First-principles data

Mg2Al2Se5 in bilayer form
functional: r2SCAN+rVV10
remark: this method failed a lab check: work of separation
work of adhesion: 0.24 J m-2

NaF(110) (rock salt type) covered by CoAl(110)
functional: r2SCAN+rVV10
remark: this method failed a lab check: a work of adhesion's change between two substrates
interfacial work of separation: 0.61 J m-2
work of adhesion (capped at twice the metal surface energy): 0.61 J m-2
contact angle: 140 deg

I-42d CuInSe2(110) on P-4m2 AlGaAs2(100) [zincblende (110)]
functional: r2SCAN+rVV10
interfacial work of separation: 1.55 J m-2
minimum distance across the interface: 2.33 Å
interfacial dipole: 0.02 eV

trigonal CaMg2As2(0001) deposited on tetragonal CaMoO4(001)
functional: r2SCAN+rVV10
interfacial work of separation: 0.77 J m-2
minimum interfacial distance: 2.01 Å
interfacial dipole: -0.09 eV

fcc Al(100) deposited on tetragonal TeO2(100)
functional: r2SCAN+rVV10
remark: this method failed a lab check: work of separation
interfacial work of separation: 2.51 J m-2

trigonal MgBr2(0001) deposited on trigonal CaZn2P2(0001)
functional: r2SCAN+rVV10
interfacial work of separation: 0.29 J m-2
minimum interfacial distance: 3.04 Å
interfacial dipole: -0.90 eV

cubic AlP(110) deposited on tetragonal ZnGeAs2(110), fit 4
functional: r2SCAN+rVV10
interfacial work of separation: 1.09 J m-2
minimum distance across the interface: 2.34 Å
interfacial dipole: 0.00 eV

tetragonal NbP(103) deposited on bcc W(110)
functional: r2SCAN+rVV10
interfacial work of separation: 4.49 J m-2
minimum interfacial distance: 2.37 Å
junction contact potential: 0.02 eV

cubic VN(100) deposited on cubic NiAl(110)
functional: r2SCAN+rVV10
interfacial work of separation: 1.77 J m-2
minimum interfacial distance: 1.93 Å
junction contact potential: -1.15 eV

trigonal Te(10-10) deposited on orthorhombic Al4CO4(010)
functional: r2SCAN+rVV10
interfacial work of separation: 0.58 J m-2
minimum interfacial distance: 2.16 Å
interfacial dipole: -1.13 eV

Td-WTe2(001) deposited on hexagonal BeO(10-10)
functional: r2SCAN+rVV10
remark: this method failed a lab check: work of separation
interfacial work of separation: 0.34 J m-2

orthorhombic Si2N2O(110) deposited on trigonal La2O2S(0001)
functional: r2SCAN+rVV10
interfacial work of separation: 2.34 J m-2
minimum interfacial distance: 1.64 Å
interfacial dipole: 2.19 eV

cubic Fe4N(110) deposited on orthorhombic GeSe(001)
functional: r2SCAN+rVV10
remark: this method failed a lab check: work of separation
interfacial work of separation: 1.95 J m-2

CuPd(110) on TaN-ended TaN(10−11) (tungsten carbide structure)
functional: r2SCAN+rVV10
interfacial work of separation: 3.20 J m-2
work of adhesion (capped at twice the metal surface energy): 3.20 J m-2
contact angle: 50 deg
separation between the metal and substrate slabs: 2.12 Å

orthorhombic ZrTe5(010) deposited on cubic NiAl(110)
functional: r2SCAN+rVV10
interfacial work of separation: 0.81 J m-2
minimum interfacial distance: 2.50 Å
junction contact potential: -0.28 eV

Fm-3m NdSb(100) on P42/mnm TaO2(100)
functional: r2SCAN+rVV10
interfacial work of separation: 0.91 J m-2
minimum interfacial distance: 2.28 Å
junction contact potential: -0.43 eV

Pnnm FeAs2(101) on Pm-3m CsAu(100)
functional: r2SCAN+rVV10
interfacial work of separation: 1.14 J m-2
minimum interfacial distance: 2.53 Å
interfacial dipole: 1.00 eV

cubic PrN(100) deposited on cubic Ho2O3(100)
functional: r2SCAN+rVV10
interfacial work of separation: 1.10 J m-2
minimum interfacial distance: 2.28 Å
interfacial dipole: 0.33 eV

I4/mmm Ba2ZnN2(001) on P3121 Se(10-10)
functional: r2SCAN+rVV10
interfacial work of separation: 1.11 J m-2
minimum interfacial distance: 1.85 Å
interfacial dipole: -2.77 eV

orthorhombic LaGaO3(110) deposited on trigonal BaSb2O6(11-20)
functional: r2SCAN+rVV10
interfacial work of separation: 1.86 J m-2
minimum interfacial distance: 1.83 Å
interfacial dipole: -0.97 eV

tetragonal YSi2(103) deposited on rhombohedral GeSb2Te4(0001)
functional: r2SCAN+rVV10
remark: this method failed a lab check: work of separation
interfacial work of separation: 0.49 J m-2

fcc Co(110) deposited on rutile IrO2(100)
functional: r2SCAN+rVV10
interfacial work of separation: 3.12 J m-2
minimum interfacial distance: 1.81 Å
junction contact potential: -1.68 eV

cubic CuBr(110) deposited on tetragonal Ga2AsP(112) [zincblende (110)], fit 2
functional: r2SCAN+rVV10
interfacial work of separation: 1.02 J m-2
minimum distance across the interface: 2.17 Å
interfacial dipole: 0.03 eV

cubic Ca(111) deposited on hexagonal K3As(10-10)
functional: r2SCAN+rVV10
remark: this method failed a lab check: work of separation
interfacial work of separation: 0.44 J m-2

orthorhombic MoP2(111) deposited on orthorhombic ScAlN2(010) [wurtzite (10-10)]
functional: r2SCAN+rVV10
remark: this method failed a lab check: work of separation
interfacial work of separation: 1.95 J m-2

TiNBr in bilayer form
functional: r2SCAN+rVV10
work of adhesion: 0.248 J m-2
shear stiffness K_s: 18.0 GPa/nm
spacing between the closest atomic planes of the two layers: 2.876 Å

tetragonal CuInSe2(110) deposited on tetragonal CuGaTe2(110)
functional: r2SCAN+rVV10
interfacial work of separation: 1.02 J m-2
minimum distance across the interface: 2.40 Å
interfacial dipole: 0.16 eV

cubic ScNiSb(110) deposited on TiO2(101) [I41/amd]
functional: r2SCAN+rVV10
interfacial work of separation: 1.37 J m-2
minimum interfacial distance: 1.96 Å
interfacial dipole: -1.04 eV

orthorhombic InS(101) deposited on trigonal PtS2(0001)
functional: r2SCAN+rVV10
interfacial work of separation: 0.45 J m-2
minimum interfacial distance: 2.94 Å
interfacial dipole: -0.05 eV

orthorhombic Cu3Sn(100) deposited on tetragonal ZrO2(100)
functional: r2SCAN+rVV10
remark: this method failed a lab check: work of separation
interfacial work of separation: 0.85 J m-2

cubic LaSe(100) deposited on rhombohedral RbLuSe2(0001)
functional: r2SCAN+rVV10
remark: this method failed a lab check: work of separation
interfacial work of separation: 0.19 J m-2

tetragonal BiOF(001) deposited on cubic SiGe(110)
functional: r2SCAN+rVV10
interfacial work of separation: 0.94 J m-2
minimum interfacial distance: 1.68 Å
interfacial dipole: -1.55 eV